Simulation summary

At the r²SCAN level, O-segregated Mo(110)/TiN(001) coincidence interface (most stable solute position, Γ = 1/0.84 atoms/nm², 12:10 interface supercell, twisted by 26.2°, TiN lattice strained -1.9% and -4.1%) (remark: an idealized interface, with no sites tried inside the TiN) shows a shortest O-Mo distance from the solute of 2.08 Å, a shortest O-Ti distance from the solute of 2.10 Å, a shortest O-N distance from the solute of 2.73 Å, a net atomic charge of the O solute (Bader) of -1.28 e and a Voronoi atomic volume of segregated O of 11.2 Å³.
At the r²SCAN level, O at the bcc Mo Σ9 (221)[11̄0] symmetric tilt GB (optimal segregation site, A = 0.89 nm² per solute atom) shows a shortest O-Mo distance from the solute of 2.04 Å, a net atomic charge of the O solute (Bader) of -1.23 e and a Voronoi atomic volume of segregated O of 11.8 Å³.